| Compound | Space group | System | measured | Method | Theoretical energy band gap [eV] |
|---|---|---|---|---|---|
| Bi1 Nb1 O4 | Cmc2$_{1}$ | -1% biaxial strain in the (001) plane | unstrained Bi1 Nb1 O4 (phase not stated): band gap = 2.6 eV | PBEsol0 | 4.36 |
| Ge1 La3 | I4/mmm | on the lattice of La3Sn | - | DFT-HSE06 | 0.00 |
| Cd1 Cu2 S2 Se2 Sn1 | C2 | -0.75% biaxial strain in the (001) plane | - | DFT (LDA) | 0.00 |
| GaAl3As2PSb | Pm | -1% biaxial strain in the (001) plane | - | M11 | 4.99 |
| Zn2AlBiO6 | R3 | - | - | DFT-PBEsol | 0.88 |
| ordered Mg$_{0.5}$Zn$_{0.5}$SiP$_{2}$ | Cm | - | - | DFT (LDA) | 0.38 |
| O3 Sb2 | P2$_{1}$/c | -3.6% biaxial strain in the (010) plane, other dimensions held | unstrained O3 Sb2 (senarmontite, Fd-3m): band gap = 4.2 eV | DD-RSH-CAM | 3.55 |
| Co2 Cu1 Ti2 | Immm | on the lattice of Ti2Co2Al | - | HSE12s | 0.00 |
| C1 Mo2 N2 Ti1 | I4mm | - | - | LDA (VWN) | 0.00 |
| Au1 Mo1 Pt2 | P4/mmm | - | - | HSE12s | 0.00 |
| rutile SnO$_{2}$ | P4$_{2}$/mnm | +2.4% uniaxial strain along [001] | unstrained SnO2 (rutile, P42/mnm): band gap = 3.7 eV (0 K) | GW (G₀W₀@r2SCAN) | 2.73 |
| Cd1 F6 Hf1 | Fm$\bar{3}$m | - | - | DD-r2SCANH | 11.72 |
| In2 Ta1 Ti3 | P4/mmm | - | - | HISS | 0.00 |
| Ge1 Sc2 | P$\bar{3}$m1 | - | - | HSE06+D3(BJ) | 0.00 |
| I2 O2 Pb2 Zn1 | C2/m | on the lattice of Pb2CdO2I2 | - | DFT-HSE06 | 3.20 |
| Au1 O2 Y1 | P6$_{3}$/mmc | - | - | M08-SO | 5.97 |